- monoclinic SiSTe (P2₁/c), two-dimensional crystal, 2-layer slab: rev-vdW-DF2 E_vac − E_VBM 5.67 eV